Task: estimate the transition-state theory on r2SCAN+rVV10 (no better than guessing on published processes) result for the initial uptake of tetraisopropoxohafnium with no inhibitor on bare cubic TaN(100), distorted versus amorphous SiO2 with 4.1 OH per nm² (precursor at 10 Pa) (remark: this method missed its lab check on sticking probabilities; first steps on ideal surfaces, not a film's selectivity; one patch of a glass that a learned potential made; the slab has a lower form; this approach missed its lab check on selectivity; uptake on TaN(100) may be too high).
Answer: base-10 logarithm of the TaN(100)-to-SiO₂ uptake rate ratio at 150 °C 0.0, base-10 logarithm of the TaN(100)-to-SiO₂ uptake rate ratio at 250 °C 0.0 and base-10 logarithm of the TaN(100)-to-SiO₂ uptake rate ratio at 350 °C 0.0